Calculated properties

At the hybrid DFT (HSE06) level, ordered W$_{0.5}$Mo$_{0.5}$STe (space group #6) shows a theoretical max. energy gap near E$_{F}$ of 1.020 eV and a theoretical E$_{LUMO}$ − E$_{HOMO}$ of 1.020 eV.

At the hybrid DFT (HSE06) level, an antimony substitutional on titanium in beta-aluminum titanate (1/6 substitution) shows a theoretical max. energy gap near E$_{F}$ of 3.597 eV, a theoretical E$_{LUMO}$ − E$_{HOMO}$ of 1.071 eV, a net μ$_{spin}$ per cell of 1 Bohr magnetons and a largest atomic spin magnetic moment of 0.361 Bohr magnetons.

At the DD-RSH-CAM level, BeCd$_{3}$S$_{4}$ (space group #215) shows a theoretical max. energy gap near E$_{F}$ of 3.240 eV and a theoretical E$_{LUMO}$ − E$_{HOMO}$ of 3.240 eV.

At the hybrid DFT (HSE06) level, Be$_{3}$Cd$_{12}$As$_{2}$Se$_{13}$ (space group #1) (near configuration) shows a theoretical max. energy gap near E$_{F}$ of 1.671 eV and a theoretical E$_{LUMO}$ − E$_{HOMO}$ of 1.671 eV.